Calculated properties

r²SCAN+rVV10 gives GaMe adsorbed on hydroxylated α-Al2O3(0001), with 15.3 bridging OH per nm² (molecular adsorbate, areal density 0.73 nm⁻²) a shortest Ga-O bond length between adsorbate and surface of 2.21 angstrom, a largest Ga-C bond length change upon adsorption of 0.022 angstrom and a largest C-H bond length change upon adsorption of 0.003 angstrom.
r²SCAN+rVV10 gives GaMe3 adsorbed on amorphous SiO2 with 4.1 Si-CH3 per nm² (coverage 0.69 per nm², intact) (remark: one small patch, and a learned potential made the glass; at best metastable, as a reacted form is lower in r2SCAN+rVV10) a shortest Ga-O bond length between adsorbate and surface of 2.44 angstrom and a largest Ga-C bond length change upon adsorption of 0.017 angstrom.